Computed values

Na2CaGeCl6 (R3), -2.25% (0001) biaxial strain, out-of-plane dimension fixed by HSE06+BSE => E_b (lowest direct exciton) 0.879 eV, E_opt (first bright exciton) 4.275 eV, n(589 nm) with excitonic effects 2.026
Zn4SSeTe2 (R3m) by r2SCAN meta-GGA => crystal density 5.258 g/cm^3, average nearest-neighbor distance ⟨d_NN⟩ 2.472 Å, lattice constant a 4.126 Å, c-axis length 40.34 Å, mean bond length between the Zn site and its 4 nearest neighbours 2.528 Å